Simulation summary

r²SCAN+rVV10 gives triclinic AlCdCl$_{4}$ [P$\bar{1}$] a G-modulus of 6 GPa and a Young modulus of 15 GPa.

DFT-r2SCAN predicts that cubic Ga$_{2}$Mn$_{6}$C [Fm$\bar{3}$m] has a weighted surface energy γ̄ (Wulff shape) of 1.54 J/m^2, a dominant facet family's share of the equilibrium crystal shape (ECS) area of 61 %, an ECS flatness of 1, an equilibrium crystal shape (ECS) elongation of 1, a sphericity of the Wulff shape of 0.95 and a formation energy ΔE$_{f}$ for a 5 nm crystallite of 0.000 eV per atom.